When TaNiBi (space group Pmma, orthorhombic) is calculated with r²SCAN, the formation energy is 0.0 eV/atom. We ran r2SCAN+U on TiVO$_{4}$ (space group Cmmm, orthorhombic) and found that its largest atomic moment is 0.83 μB, its magnetisation is 0.00 T and its lead of parallel spins over the best other order is -1 meV per magnetic atom. We ran r²SCAN on elpasolite Cs$_{2}$KCeF$_{6}$ and found that its density is 4.13 g/cm³ and its cohesive energy is 4.67 eV/atom. When orthorhombic AgInS$_{2}$ is calculated with HSE06, the magnetic moment is 0.0 μB/atom. We ran r2SCAN+D4 on P2NCl7 (space group R-3) and found that its magnetic moment is 0.0 μB/atom. When SiH$_{2}$ (space group Cmcm, orthorhombic) is calculated with PBE, the magnetic moment is 0.0 μB/atom. We ran r2SCAN+rVV10 on SiPS$_{2}$ (space group P2/m, monoclinic) and found that its mass that the first step gives off as S is 26.0 %. When CaRhGe (space group Pnma, orthorhombic) is calculated with r²SCAN, the volume is 19 Å³/atom. When Mg$_{2}$MnO$_{4}$ (space group Imma, orthorhombic) is calculated with r²SCAN, the magnetic moment is 0.0 μB/atom. When Rb$_{4}$CrAsP$_{2}$ (space group I4/m, tetragonal) is calculated with r2SCAN+rVV10, the largest atomic moment is 2.62 μB, the magnetisation is 0.09 T, the size of the spin polarisation at Fermi level is 100 % and the lead of parallel spins over the best other order is 27.5 meV per magnetic atom. When CaAlGeH (space group R$\bar{3}$m, rhombohedral) is calculated with r2SCAN+rVV10, the density is 3.14 g/cm³, the energy above competing phases is 40 meV/atom and the cohesive energy is 3.61 eV/atom. We ran r²SCAN on TaNbCN (space group R3m, rhombohedral) (treated as non-magnetic) and found that its volume is 11 Å³/atom.